Simulation summary

When titanium niobium germanide (Ti₄NbGe₃) (I4/mcm) is calculated with PET-MAD-S 1.6 (machine-learned potential), the bulk modulus is 124 GPa.
When the (112̄0) face of Ir₂Co₅ intermetallic (R3̄m) (6.5 Å thick film) is calculated with DFT (r2SCAN), the work function is 4.60 eV.
When the (101) face of Zr₄Ag intermetallic (I4/m) (3.6 Å thick film) is calculated with DFT (PBEsol), the density of states within about 0.2 eV of the Fermi level is 1.885 states/eV per atom.
When the (010) surface of MgCdSSe (Pmc21) (14.4 Å film) is calculated with mTASK, the calculated smallest direct gap is 3.525 eV.